DFT-PBE run on trigonal Ru₂Pt [P3̄m1, #164] finished: calculated density = 15.24 g/cc, mean nearest-neighbour (NN) spacing = 2.637 angstrom, unit-cell parameter a = 2.725 angstrom, c-axis length = 6.730 angstrom, average Pt-site bond length (12 nearest neighbors) = 2.770 angstrom
r2SCAN+rVV10 run on orthorhombic Nb₂AlNi [Pmm2, #25], pressure: 8 GPa finished: density of states at the Fermi energy = 0.869 states/eV per atom, ⟨v_F⟩ = 2.775 10⁵ m/s
WC run on zinc-blende CdSe [F-43m] finished: theoretical minimum direct band gap = 0.407 eV; vs measured: band gap = 1.7 eV (sphalerite, 300 K, direct)
optB88-vdW run on rock-salt lanthanum monoarsenide, ε_[110] = +1%, uniaxial (remark: without LO-TO splitting) finished: maximum zone-center phonon frequency (no LO-TO splitting) = 132 cm-1
DFT-r2SCAN run on hexagonal MoN (molybdenum mononitride) [P6₃/mmc, #194] finished: unit-cell parameter a = 2.850 angstrom, c-axis length = 11.40 angstrom, calculated density = 9.103 g/cc, mean nearest-neighbour (NN) spacing = 2.159 angstrom, shortest N nearest-neighbour distance = 2.141 angstrom, distance from nitrogen to the furthest atom in its first coordination sphere = 2.214 angstrom; vs measured: MoN (hexagonal): density = 9.2 g/cm³ (298 K)
DFT-PBE run on monoclinic Co₃NiCu₂ [Cm, #8], ε_[010] = +2%, uniaxial finished: atomic volume = 11.3 Å3/atom
SevenNet-0+D3(BJ) (machine-learned potential) run on trigonal In₃GaSe₃S [P3m1, #156] (remark: without LO-TO splitting) finished: maximum zone-center phonon frequency (no LO-TO splitting) = 272 cm-1
rev-vdW-DF2 run on trigonal Ge₂Sc₂S₅ [P3̄m1, #164] finished: E_form = -1.26 eV per atom